First-principles data

1. Si dangling bond (backed by two Si and one O) near the interface of SiO2 on Si(001) under 1.5% biaxial compression, 0.8 Å from interface 2 on the Si side: HISS (remark: one site in one model; shallow levels aren't counted) energetically favored charge state with EF at the VBM of silicon 1 e, thermodynamically stable charge state for EF at the Si CBM 0.00 e